First-principles data

A C atom (in C3H5O2; bonded to 3 H and C) of reacted EtCOOH (split into C3H5O2 (on Hf) and H (on O)) on bare, unpassivated (-111) surface of the monoclinic polymorph of HfO$_{2}$ (0.76 nm⁻² coverage) was studied in r2SCAN on r2SCAN+rVV10 geometries (remark: other products may be lower), where its Bader charge of C (ground state) equals 0.00 e, its Bader charge of C (with the core hole, counting its charge) equals -1.10 e and its adsorbate's gain of Bader electrons with the core hole (which overstates the charge transfer) equals 0.11.

A C atom (in C5H16NSi2; bonded to 3 H and Si; one of 5 alike) of reacted SiMe3(NHSiMe3) (split into C5H16NSi2 (on Al and N) and CH3 (on Al)) on bare AlN(10-10) (coverage 0.59 per nm²) was studied in r2SCAN on r2SCAN+rVV10 geometries (remark: other products may be lower), where its Bader charge of C (ground state) equals -0.76 e, its Bader charge of C (with the core hole, counting its charge) equals -1.43 e, its adsorbate's gain of Bader electrons with the core hole (which overstates the charge transfer) equals 0.15 and its range of the initial-state C 1s shifts over the like atoms (highest less lowest) equals 0.40 eV.

A C atom (bonded to H, 2 C and Hf; one of 5 alike) of intact adsorbed HfCp(NMe2)3 on bare hexagonal La2O3(0001) (coverage 0.83 per nm²) was studied in r2SCAN on r2SCAN+rVV10 geometries, where its Bader charge of C (ground state) equals -0.15 e and its range of the initial-state C 1s shifts over the like atoms (highest less lowest) equals 0.12 eV.

A C atom (bonded to H, O and C, and to O of the surface) of intact adsorbed butanal on hydroxylated monoclinic ZrO2(-111), with 4.5 bridging OH per nm² (coverage 0.75 per nm²) was studied in r2SCAN on r2SCAN+rVV10 geometries (remark: a bond of the surface opens), where its Bader charge of C (ground state) equals 1.05 e, its Bader charge of C (with the core hole, counting its charge) equals -0.04 e and its adsorbate's gain of Bader electrons with the core hole (which overstates the charge transfer) equals 0.57.